## Ba2CuAuO4 [P4/mmm], -3% biaxial strain in the (100) plane
HSE06 results
DOS near E_F (about ±0.2 eV): 0.248 states/eV per atom
spin polarisation in the vicinity of the Fermi level: -73.80 %
average in-plane stress (σ_xx + σ_yy)/2 (tensile > 0): -4.229 GPa

## CdInBiSe [R3m]
SCAN results
DOS near E_F (about ±0.2 eV): 0.057 states/eV per atom

## HfPb₂ [P4/nmm]
revTPSS results
DOS near E_F (about ±0.2 eV): 0.707 states/eV per atom

## B₄PNSb₂ [R3m]
LDA results
DOS near E_F (about ±0.2 eV): 0.119 states/eV per atom

## D019 Ti₃In
PBEsol results
DOS near E_F (about ±0.2 eV): 0.991 states/eV per atom
total-energy difference E − E_Pm-3m: -6.22 meV atom⁻¹

## La₂IrNi [R3m]
rVV10 results
DOS near E_F (about ±0.2 eV): 1.050 states/eV per atom

## BaIrNiAg [R3m]
HSE12+SOC results
DOS near E_F (about ±0.2 eV): 0.310 states/eV per atom
⟨v_F⟩: 5.253 10⁵ m/s

## TaRuCo [P6₃/mmc], +3% strain along [0001], no Poisson relaxation
HSE06 results
DOS near E_F (about ±0.2 eV): 0.369 states/eV per atom
elastic strain energy: 17.72 meV atom⁻¹
σ_uniaxial (tensile > 0): 13.33 GPa

## Sc₅Ir [C2/m]
HSE06 results
DOS near E_F (about ±0.2 eV): 0.821 states/eV per atom

## ZrNi₄Ag [F-43m], biaxially strained by +2.4% in the (001) plane, cell otherwise fixed
PBEsol results
DOS near E_F (about ±0.2 eV): 0.736 states/eV per atom
free-carrier plasma energy averaged over all directions: 3.409 eV
intraband plasma frequency ω_p (E ∥ ab): 3.374 eV
ħω_p,c: 3.476 eV
ρ × λ (directional average): 12.79 10⁻¹⁶ Ω m²
in-plane ρ_0 × λ (⊥ c): 12.97 10⁻¹⁶ Ω m²

## Ni2GaAl [P63/mmc]
rSCAN results
DOS near E_F (about ±0.2 eV): 0.426 states/eV per atom
total-energy difference E − E_Fm-3m: 42.14 meV atom⁻¹

## CaTiPt2Al [I-4m2]
SCAN results
DOS near E_F (about ±0.2 eV): 0.790 states/eV per atom